Simulation summary

When rhombohedral LuAuO2 [No. 166] is calculated with LDA (VWN), the calculated VBM–CBM gap is 2.3 eV.